LAK on r2SCAN geometries predicts that an O atom (bonded to 2 In and 1 Zn; 3.56 Å from the defect) at interstitial H (charge +1; as a hydroxyl; nearest metals In at 2.6 Å, In at 2.7 Å, In at 2.7 Å, Zn at 2.8 Å and In at 2.9 Å) in amorphous In-Zn oxide (In:Zn = 2:1) (remark: such values missed their lab check; a learned potential made the glass; includes a lasting rearrangement of the glass) has a nuclear quadrupole coupling constant C_Q of ¹⁷O of 4.04 MHz.
DFT-r2SCAN predicts that an O atom (bonded to 2 Ga and 2 Zn; 3.77 Å from the defect) at an O vacancy (charge +2; the missing O was bonded to 2 Ga and 1 Zn; nearest metals Zn at 1.9 Å, Ga at 1.9 Å, Ga at 3.0 Å, Zn at 3.3 Å and Ga at 3.5 Å) in amorphous Ga-Zn oxide (Ga:Zn = 2:1) (remark: such values missed their lab check; a learned potential made the glass) has a nuclear quadrupole coupling constant C_Q of ¹⁷O of -2.34 MHz and a η (EFG) of 0.75.
HSE06 on r2SCAN geometries gives an O atom (bonded to 2 Ga and 2 Zn; to 2 Ga and 1 Zn without the defect; 2.93 Å from the defect) at an O vacancy holding one H (charge +1; as H on metal; the missing O was bonded to 1 Ga and 2 Zn; nearest metals Zn at 1.6 Å, Zn at 1.9 Å, Ga at 2.8 Å, Ga at 3.2 Å and Ga at 3.4 Å) in gallium zinc oxide (amorphous, 1 Ga per 1 Zn) (remark: such values missed their lab check; a learned potential made the glass; includes a lasting rearrangement of the glass; the sign means little, as η is near 1) a nuclear quadrupole coupling constant C_Q of ¹⁷O of -3.38 MHz.
r2SCAN with semicore states gives an O atom (bonded to 2 In and 2 Zn at 2.02 to 2.36 Å) in amorphous In-Zn oxide (In:Zn = 5:1) (defect-free, quenched sample 6) (remark: such values missed their lab check; a learned potential made the glass; the sign means little, as η is near 1) a nuclear quadrupole coupling constant C_Q of ¹⁷O of 3.18 MHz.
DFT-r2SCAN gives an O atom (bonded to 4 In; 2.83 Å from the defect) at an O vacancy with one H 2.6 Å away (charge -1; as H on metal; the missing O was bonded to 2 In and 1 Ga; the metals nearest to the vacant site are Ga at 1.6 Å, In at 1.9 Å, In at 2.0 Å, Ga at 3.6 Å and In at 3.7 Å) in indium gallium oxide (amorphous, 1 In per 1 Ga) (remark: such values missed their lab check; a learned potential made the glass; metals trap two of the electrons, and in HSE06 such forms are almost never as stable as charge +1) a nuclear quadrupole coupling constant C_Q of ¹⁷O of 2.78 MHz and a η (EFG) of 0.46.
DFT-r2SCAN gives an O atom (of a hydroxyl; neighbours Zn at 1.99 Å (which has 4 O), In at 2.27 Å (6 O), In at 2.36 Å (6 O); H at 0.967 Å; 0.97 Å from the defect) at interstitial H (charge +1; as a hydroxyl; nearest metals Zn at 2.4 Å, In at 2.6 Å, In at 2.7 Å, Zn at 2.9 Å and Zn at 3.0 Å) in amorphous indium gallium zinc oxide with an atomic ratio of In:Ga:Zn = 1:1:2 (remark: such values missed their lab check; a learned potential made the glass) a nuclear quadrupole coupling constant C_Q of ¹⁷O of -6.75 MHz and a η (EFG) of 0.19.
DFT-r2SCAN gives an O atom (bonded to 1 In, 1 Ga and 2 Zn; 3.31 Å from the defect) at interstitial H (charge -1; as a hydroxyl; nearest metals Zn at 2.7 Å, In at 2.7 Å, In at 3.1 Å, Zn at 3.2 Å and Ga at 3.3 Å) in amorphous indium gallium zinc oxide with an atomic ratio of In:Ga:Zn = 1:4:1 (remark: such values missed their lab check; a learned potential made the glass; metals trap two of the electrons, and in HSE06 such forms are almost never as stable as charge +1) a nuclear quadrupole coupling constant C_Q of ¹⁷O of 2.32 MHz and a η (EFG) of 0.86.
LAK on r2SCAN geometries gives an O atom (bonded to 4 In at 2.09 to 2.35 Å) in amorphous In-Ga-Zn oxide (In:Ga:Zn = 5:1:6) (defect-free, quenched sample 6) (remark: such values missed their lab check; a learned potential made the glass) a nuclear quadrupole coupling constant C_Q of ¹⁷O of 2.94 MHz.
LAK on r2SCAN geometries predicts that an O atom (bonded to 1 In, 1 Ga and 1 Zn; 3.02 Å from the defect) at interstitial H (charge +1; as a hydroxyl; nearest metals Zn at 2.4 Å, In at 2.5 Å, Zn at 2.7 Å, In at 2.7 Å and Ga at 3.0 Å) in amorphous indium gallium zinc oxide with an atomic ratio of In:Ga:Zn = 2:1:3 (remark: such values missed their lab check; a learned potential made the glass; includes a lasting rearrangement of the glass) has a nuclear quadrupole coupling constant C_Q of ¹⁷O of 4.79 MHz.
r2SCAN with semicore states gives an O atom (bonded to 2 Ga and 1 Zn at 1.83 to 1.94 Å) in amorphous In-Ga-Zn oxide (In:Ga:Zn = 2:3:1) (defect-free, quenched sample 6) (remark: such values missed their lab check; a learned potential made the glass) a nuclear quadrupole coupling constant C_Q of ¹⁷O of 5.46 MHz.
LAK on r2SCAN geometries predicts that an O atom (bonded to 1 In, 1 Ga and 2 Zn at 1.85 to 2.17 Å) in amorphous InGaZnO4 (cooled at 3 K/ps) (defect-free, quenched sample 6) (remark: such values missed their lab check; a learned potential made the glass) has a nuclear quadrupole coupling constant C_Q of ¹⁷O of 4.28 MHz.
DFT-r2SCAN predicts that an O atom (bonded to 4 Zn; 3.72 Å from the defect) at an O vacancy holding one H (charge -1; as H on metal; the missing O was bonded to 1 Ga and 3 Zn; nearest metals Ga at 1.7 Å, Zn at 1.8 Å, Zn at 2.3 Å, Zn at 2.6 Å and Zn at 3.1 Å) in gallium zinc oxide (amorphous, 1 Ga per 5 Zn) (remark: such values missed their lab check; a learned potential made the glass; it may ionize in a larger cell; metals trap two of the electrons, and in HSE06 such forms are almost never as stable as charge +1) has a nuclear quadrupole coupling constant C_Q of ¹⁷O of 3.60 MHz and a η (EFG) of 0.44.
HSE06 on r2SCAN geometries predicts that an O atom (bonded to 3 In; 2.91 Å from the defect) at two interstitial H from a split H2 (charge 0; as one H on metal and a hydroxyl; the metals nearest to either H are In at 1.7 Å, Ga at 2.5 Å, In at 2.7 Å, In at 2.8 Å and In at 3.0 Å) in indium gallium oxide (amorphous, 2 In per 1 Ga) (remark: such values missed their lab check; a learned potential made the glass) has a nuclear quadrupole coupling constant C_Q of ¹⁷O of 5.30 MHz.
r2SCAN with semicore states gives an O atom (bonded to 2 In and 2 Zn at 1.99 to 2.19 Å) in amorphous indium gallium zinc oxide with an atomic ratio of In:Ga:Zn = 5:1:3 (undefected host, quenched structure no. 6) (remark: such values missed their lab check; a learned potential made the glass) a nuclear quadrupole coupling constant C_Q of ¹⁷O of 3.38 MHz.
r2SCAN with semicore states gives an O atom (bonded to 2 In and 1 Ga at 1.82 to 2.14 Å) in amorphous indium gallium zinc oxide with an atomic ratio of In:Ga:Zn = 10:1:1 (undefected host, quenched structure no. 5) (remark: such values missed their lab check; a learned potential made the glass) a nuclear quadrupole coupling constant C_Q of ¹⁷O of 3.43 MHz.
LAK on r2SCAN geometries predicts that an O atom (bonded to 2 In and 2 Zn; 3.80 Å from the defect) at interstitial H (charge -1; as a hydroxyl; nearest metals Zn at 2.3 Å, In at 2.5 Å, Zn at 2.5 Å, Zn at 2.7 Å and In at 3.0 Å) in indium zinc oxide (amorphous, 1 In per 1 Zn) (remark: such values missed their lab check; a learned potential made the glass; it may ionize in a larger cell; metals trap two of the electrons, and in HSE06 such forms are almost never as stable as charge +1; includes a lasting rearrangement of the glass) has a nuclear quadrupole coupling constant C_Q of ¹⁷O of 2.06 MHz.
HSE06 on r2SCAN geometries gives an O atom (bonded to 2 Ga and 1 Zn; 3.17 Å from the defect) at interstitial H (charge -1; as H on metal; nearest metals Zn at 1.7 Å, Ga at 1.9 Å, Ga at 2.8 Å, In at 2.8 Å and Zn at 2.9 Å) in amorphous indium gallium zinc oxide with an atomic ratio of In:Ga:Zn = 1:3:6 (remark: such values missed their lab check; a learned potential made the glass; usually not the lowest form at this charge) a nuclear quadrupole coupling constant C_Q of ¹⁷O of 5.43 MHz.
DFT-r2SCAN predicts that an O atom (bonded to 2 In and 2 Ga; 2.88 Å from the defect) at an O vacancy with one H 2.9 Å away (charge -1; as H on metal; the missing O was bonded to 1 In, 1 Ga and 2 Zn; the metals nearest to the vacant site are Ga at 1.7 Å, In at 1.9 Å, Zn at 2.2 Å, Zn at 2.3 Å and In at 3.6 Å) in amorphous indium gallium zinc oxide with an atomic ratio of In:Ga:Zn = 3:2:1 (remark: such values missed their lab check; a learned potential made the glass; it may ionize in a larger cell; metals trap two of the electrons, and in HSE06 such forms are almost never as stable as charge +1) has a nuclear quadrupole coupling constant C_Q of ¹⁷O of -3.35 MHz and a η (EFG) of 0.78.
LAK on r2SCAN geometries predicts that an O atom (bonded to 2 Ga and 1 Zn; 3.09 Å from the defect) at interstitial H (charge -1; as H on metal; nearest metals Zn at 1.6 Å, Ga at 1.9 Å, Ga at 3.0 Å, Ga at 3.1 Å and Ga at 3.2 Å) in amorphous indium gallium zinc oxide with an atomic ratio of In:Ga:Zn = 1:2:1 (remark: such values missed their lab check; a learned potential made the glass; usually not the lowest form at this charge; the sign means little, as η is near 1) has a nuclear quadrupole coupling constant C_Q of ¹⁷O of -4.67 MHz.
DFT-r2SCAN gives an O atom (bonded to 1 In and 3 Zn; 2.95 Å from the defect) at interstitial H (charge +1; as a hydroxyl; nearest metals Zn at 2.5 Å, Zn at 2.5 Å, Zn at 2.7 Å, Zn at 2.7 Å and In at 2.8 Å) in indium zinc oxide (amorphous, 1 In per 2 Zn) (remark: such values missed their lab check; a learned potential made the glass; the sign means little, as η is near 1) a nuclear quadrupole coupling constant C_Q of ¹⁷O of 1.31 MHz and a η (EFG) of 0.93.
LAK on r2SCAN geometries predicts that an O atom (of a hydroxyl; neighbours Ga at 1.88 Å (which has 4 O), Ga at 1.89 Å (5 O); H at 1.043 Å; 1.04 Å from the defect) at interstitial H (charge +1; as a hydroxyl; nearest metals Ga at 2.3 Å, Ga at 2.6 Å, Ga at 2.8 Å, Ga at 2.8 Å and Ga at 2.8 Å) in amorphous In-Ga oxide (In:Ga = 1:5) (remark: such values missed their lab check; a learned potential made the glass) has a nuclear quadrupole coupling constant C_Q of ¹⁷O of 4.68 MHz and a η (EFG) of 0.53.
DFT-r2SCAN predicts that an O atom (bonded to 2 In, 1 Ga and 1 Zn; 3.11 Å from the defect) at an O vacancy (charge 0; the missing O was bonded to 2 In and 1 Ga; nearest metals Ga at 1.6 Å, In at 1.8 Å, In at 2.5 Å, In at 3.3 Å and In at 3.5 Å) in amorphous indium gallium zinc oxide with an atomic ratio of In:Ga:Zn = 4:1:1 (remark: such values missed their lab check; a learned potential made the glass) has a nuclear quadrupole coupling constant C_Q of ¹⁷O of -2.32 MHz and a η (EFG) of 0.68.
HSE06 on r2SCAN geometries predicts that an O atom (bonded to 4 In; to 3 In without the defect; 3.95 Å from the defect) at interstitial H (charge -1; as a hydroxyl; nearest metals In at 2.4 Å, In at 2.7 Å, In at 2.7 Å, In at 3.0 Å and Ga at 3.2 Å) in amorphous indium gallium zinc oxide with an atomic ratio of In:Ga:Zn = 3:1:1 (remark: such values missed their lab check; a learned potential made the glass; the structure isn't a minimum in HSE06; it may ionize in a larger cell; metals trap two of the electrons, and in HSE06 such forms are almost never as stable as charge +1; the sign means little, as η is near 1) has a nuclear quadrupole coupling constant C_Q of ¹⁷O of 3.27 MHz.
LAK on r2SCAN geometries gives an O atom (bonded to 2 In and 1 Ga; 2.63 Å from the defect) at an O vacancy (charge +2; the missing O was bonded to 2 Ga; nearest metals Ga at 1.6 Å, Ga at 2.7 Å, Zn at 2.8 Å, Ga at 3.1 Å and In at 3.5 Å) in amorphous indium gallium zinc oxide with an atomic ratio of In:Ga:Zn = 1:3:2 (remark: such values missed their lab check; a learned potential made the glass; includes a lasting rearrangement of the glass) a nuclear quadrupole coupling constant C_Q of ¹⁷O of 4.90 MHz.
HSE06 on r2SCAN geometries gives an O atom (bonded to 3 Ga; 3.30 Å from the defect) at an O vacancy (charge 0; the missing O was bonded to 4 Ga; nearest metals Ga at 1.2 Å, Ga at 1.7 Å, Ga at 2.2 Å, Ga at 2.5 Å and Ga at 3.5 Å) in amorphous Ga2O3 (remark: such values missed their lab check; a learned potential made the glass) a nuclear quadrupole coupling constant C_Q of ¹⁷O of 5.65 MHz.
DFT-r2SCAN predicts that an O atom (bonded to 4 In; 1.74 Å from the defect) at interstitial H (charge +1; as a hydroxyl; nearest metals In at 2.6 Å, In at 2.6 Å, In at 2.6 Å, In at 2.7 Å and In at 2.8 Å) in In2O3 with an amorphous structure (remark: such values missed their lab check; a learned potential made the glass) has a nuclear quadrupole coupling constant C_Q of ¹⁷O of 3.11 MHz and a η (EFG) of 0.66.
LAK on r2SCAN geometries gives an O atom (bonded to 2 In and 2 Ga; 3.25 Å from the defect) at interstitial H (charge -1; as a hydroxyl; nearest metals In at 2.5 Å, In at 2.5 Å, In at 2.5 Å, Ga at 2.9 Å and Ga at 3.1 Å) in indium gallium oxide (amorphous, 1 In per 2 Ga) (remark: such values missed their lab check; a learned potential made the glass; metals trap two of the electrons, and in HSE06 such forms are almost never as stable as charge +1; includes a lasting rearrangement of the glass) a nuclear quadrupole coupling constant C_Q of ¹⁷O of 2.81 MHz.
DFT-r2SCAN predicts that an O atom (bonded to 1 Ga and 2 Zn; 2.73 Å from the defect) at an O vacancy with one H 2.2 Å away (charge -1; as H on metal; the missing O was bonded to 2 In and 1 Zn; the metals nearest to the vacant site are Zn at 1.7 Å, In at 2.0 Å, In at 2.4 Å, Zn at 2.9 Å and Ga at 3.5 Å) in amorphous indium gallium zinc oxide with an atomic ratio of In:Ga:Zn = 2:1:2 (remark: such values missed their lab check; a learned potential made the glass; metals trap two of the electrons, and in HSE06 such forms are almost never as stable as charge +1) has a nuclear quadrupole coupling constant C_Q of ¹⁷O of 3.87 MHz and a η (EFG) of 0.58.
LAK on r2SCAN geometries gives an O atom (bonded to 3 In; to 4 In without the defect; 2.77 Å from the defect) at an O vacancy holding one H (charge +1; as H on metal; the missing O was bonded to 4 In; nearest metals In at 1.9 Å, In at 2.3 Å, In at 2.6 Å, In at 2.8 Å and In at 3.3 Å) in indium gallium oxide (amorphous, 3 In per 1 Ga) (remark: such values missed their lab check; a learned potential made the glass) a nuclear quadrupole coupling constant C_Q of ¹⁷O of 4.03 MHz.
LAK on r2SCAN geometries gives an O atom (bonded to 1 In and 3 Zn; 3.34 Å from the defect) at an O vacancy with one H 3.4 Å away (charge -1; as H on metal; the missing O was bonded to 1 Ga and 2 Zn; the metals nearest to the vacant site are Zn at 1.6 Å, Zn at 1.7 Å, Zn at 2.1 Å, Zn at 2.2 Å and Zn at 3.3 Å) in amorphous indium gallium zinc oxide with an atomic ratio of In:Ga:Zn = 1:1:4 (remark: such values missed their lab check; a learned potential made the glass; it may ionize in a larger cell; metals trap two of the electrons, and in HSE06 such forms are almost never as stable as charge +1; includes a lasting rearrangement of the glass) a nuclear quadrupole coupling constant C_Q of ¹⁷O of 2.35 MHz.
LAK on r2SCAN geometries gives an O atom (bonded to 2 In and 1 Zn; to 2 In and 2 Zn without the defect; 2.31 Å from the defect) at an O vacancy (charge 0; the missing O was bonded to 2 In and 2 Zn; nearest metals In at 1.2 Å, Zn at 2.0 Å, In at 2.5 Å, Zn at 2.7 Å and Zn at 3.6 Å) in amorphous In-Zn oxide (In:Zn = 1:5) (remark: such values missed their lab check; a learned potential made the glass) a nuclear quadrupole coupling constant C_Q of ¹⁷O of 4.54 MHz.
LAK on r2SCAN geometries predicts that an O atom (bonded to 2 Ga and 1 Zn at 1.83 to 2.04 Å) in amorphous Ga-Zn oxide (Ga:Zn = 5:1) (defect-free, quenched sample 6) (remark: such values missed their lab check; a learned potential made the glass) has a nuclear quadrupole coupling constant C_Q of ¹⁷O of 5.32 MHz.